formula, system, method, remark, Voronoi spin population of the atom [electrons]
Si, "substitutional C dopant next to a F interstitial, charge 0, spin 1/2, about Cs symmetry, nucleus: Si with 1 F at 1.75 Å and 3 Si at 2.33 Å, 3.54 Å from the atom with the most spin", PBEsol on HSE06 geometries, this charge is never the stable one; probably depends on the cell's size, 0.009